Calculated properties

HSE gives a vacant Se site (VSe) in Sn₂InBi₃Se₈ (C2/m) (4i site at (0.12, 0, 0.46)) (remark: further charges may be stable) a trap level Et − Ev (2+/1+) of 0.65 eV, a trap depth Ec − Et (2+/1+) of 0.00 eV, a trap level Et − Ev (1+/0) of 0.65 eV and a trap depth Ec − Et (1+/0) of 0.00 eV.
HSE predicts that a Nd atom occupying a Na lattice site (NdNa) in Al₆NaRb₂F₂₁ (C2) (remark: further charges may be stable; By its imaginary polar vibration the perfect crystal would distort at 0 K, and these numbers are for the undistorted form; 4f levels left out) has a trap level Et − Ev (2+/1+) of 7.73 eV and a trap depth Ec − Et (2+/1+) of 1.83 eV.
r²SCAN with HSE06 band edges gives a F atom occupying a Se lattice site (FSe) in CuBSe₂ (Pna2₁) (4a (0.11, 0.14, 0.61)) a trap level Et − Ev (1+/1−) of 1.14 eV, a trap depth Ec − Et (1+/1−) of 1.47 eV, a trap level Et − Ev (1−/2−) of 2.07 eV and a trap depth Ec − Et (1−/2−) of 0.54 eV.
r²SCAN+rVV10 with HSE06 band edges predicts that a Be atom occupying a B lattice site (BeB) in BaB₂Se₄ (Cc) (4a (0.08, 0.48, 0.91)) (remark: further charges may be stable) has a trap level Et − Ev (0/1−) of 0.68 eV and a trap depth Ec − Et (0/1−) of 2.25 eV.
HSE gives Si on Hf's site next to interstitial Li in monoclinic HfO2 (P21/c) a trap level Et − Ev (1+/1−) of 4.56 eV and a trap depth Ec − Et (1+/1−) of 1.13 eV.
r²SCAN with HSE06 band edges gives C on B's site in CaMgB14 (Imma) (site 8h at 0 0.14 0.38) a trap level Et − Ev (1+/0) of 1.74 eV and a trap depth Ec − Et (1+/0) of 0.03 eV.
HSE predicts that a Cl atom occupying an O lattice site (ClO) in β-ZnC₂O₄ (at (0.2, 0.2, 0.82) on a 4e lattice site) has a trap level Et − Ev (1+/0) of 3.17 eV, a trap depth Ec − Et (1+/0) of 2.01 eV, a trap level Et − Ev (0/1−) of 4.48 eV and a trap depth Ec − Et (0/1−) of 0.70 eV.
r²SCAN+rVV10 with HSE06 band edges gives interstitial H (Hᵢ) in TlGeS₂ (Pnma) a trap level Et − Ev (1+/1−) of 1.55 eV and a trap depth Ec − Et (1+/1−) of 0.56 eV.
HSE gives an O atom occupying a P lattice site (OP) in ordered Ga₀.₂Al₀.₈P (Imm2) (Wyckoff position 4d (0, 0.1, 0.75)) a trap level Et − Ev (1+/0) of 1.64 eV, a trap depth Ec − Et (1+/0) of 0.64 eV, a trap level Et − Ev (0/1−) of 1.75 eV and a trap depth Ec − Et (0/1−) of 0.52 eV.
HSE predicts that a F atom occupying an O lattice site (FO) in InTaP₂O₁₂S (Cc) (4a (0.49, 0.4, 0.68)) (remark: further charges may be stable) has a trap level Et − Ev (1+/0) of 4.27 eV, a trap depth Ec − Et (1+/0) of 0.78 eV, a trap level Et − Ev (0/1−) of 4.98 eV and a trap depth Ec − Et (0/1−) of 0.06 eV.
HSE gives a vacant S site (VS) in As₂Se₂S (C2/m) (remark: further charges may be stable; From another starting structure this defect rearranged the whole cell, so a lower form exists, its energies are upper limits, and its levels may be wrong) a trap level Et − Ev (2+/0) of 0.54 eV and a trap depth Ec − Et (2+/0) of 0.57 eV.
r²SCAN with HSE06 band edges gives a vacant Ti site (VTi) in Ti₃Mg₂O₈ (P6₃mc) a trap level Et − Ev (0/1−) of 1.82 eV, a trap depth Ec − Et (0/1−) of 2.57 eV, a trap level Et − Ev (3−/4−) of 2.12 eV and a trap depth Ec − Et (3−/4−) of 2.27 eV.
r²SCAN+rVV10 with HSE06 band edges gives F on Se's site in alpha-SnSe (Pnma) (remark: further charges may be stable) a trap level Et − Ev (1+/0) of 1.04 eV and a trap depth Ec − Et (1+/0) of 0.00 eV.
r²SCAN+rVV10 with HSE06 band edges predicts that an Al atom occupying a Mg lattice site (AlMg) in InMg₂AgSe₄ (Cm) (2a (0.74, 0, 0.09)) has a trap level Et − Ev (1+/0) of 1.13 eV and a trap depth Ec − Et (1+/0) of 0.03 eV.
r²SCAN with HSE06 band edges predicts that a Mg atom occupying a Cu lattice site (MgCu) in AlGaCu₂O₄ (P3̄m1) has a trap level Et − Ev (1+/0) of 2.45 eV and a trap depth Ec − Et (1+/0) of 0.44 eV.
HSE gives a vacant Ge site (VGe) in Ca₂GeSiN₄ (I4̄) (remark: further charges may be stable) a trap level Et − Ev (4+/2+) of 0.96 eV, a trap depth Ec − Et (4+/2+) of 4.05 eV, a trap level Et − Ev (2+/3−) of 2.08 eV, a trap depth Ec − Et (2+/3−) of 2.93 eV, a trap level Et − Ev (3−/4−) of 2.57 eV and a trap depth Ec − Et (3−/4−) of 2.44 eV.
r²SCAN+rVV10 with HSE06 band edges gives a Cu antisite on the Sc site (CuSc) in ScCuSb₂S₅ (Cmc2₁) (remark: further charges may be stable) a trap level Et − Ev (1−/2−) of 0.64 eV and a trap depth Ec − Et (1−/2−) of 0.93 eV.
r²SCAN with HSE06 band edges predicts that a vacant N site (VN) in alpha-Si₃N₄ (2a (0, 0, 0.29)) has a trap level Et − Ev (1+/0) of 2.65 eV, a trap depth Ec − Et (1+/0) of 3.49 eV, a trap level Et − Ev (0/1−) of 3.26 eV, a trap depth Ec − Et (0/1−) of 2.87 eV, a trap level Et − Ev (1−/2−) of 5.08 eV and a trap depth Ec − Et (1−/2−) of 1.05 eV.
DD-RSH-CAM predicts that interstitial H in CdSbP (C2) has a trap level Et − Ev (1+/0) of 0.65 eV and a trap depth Ec − Et (1+/0) of 0.00 eV.
HSE predicts that a vacant Hf site (VHf) in HfLi₂O₃ (C2/c) has a trap level Et − Ev (4+/3+) of 0.48 eV, a trap depth Ec − Et (4+/3+) of 5.54 eV, a trap level Et − Ev (0/1−) of 1.77 eV, a trap depth Ec − Et (0/1−) of 4.25 eV, a trap level Et − Ev (1−/4−) of 1.80 eV and a trap depth Ec − Et (1−/4−) of 4.22 eV.
DD-RSH-CAM gives Ni on Zr's site in ZrO2 (P42/nmc) a trap level Et − Ev (1−/2−) of 2.00 eV and a trap depth Ec − Et (1−/2−) of 4.66 eV.
r²SCAN predicts that the Mg–S complex (MgGa–SO) in beta-Ga₂O₃ (remark: Mg_Ga–S_O(+5) has rearranged away from the named sites; Mg_Ga–S_O(+5) may not be converged) has a trap level Et − Ev (5+/3+) of 0.43 eV.
r²SCAN+rVV10 with HSE06 band edges predicts that a F atom occupying a Se lattice site (FSe) in SnGa₄Sb₂Se (I4̄2m) (remark: further charges may be stable) has a trap level Et − Ev (1+/1−) of 0.05 eV and a trap depth Ec − Et (1+/1−) of 0.62 eV.
HSE gives a Co atom occupying a Mg lattice site (CoMg) in cubic double perovskite WMgBa₂O₆ a trap level Et − Ev (0/1−) of 4.06 eV and a trap depth Ec − Et (0/1−) of 0.25 eV.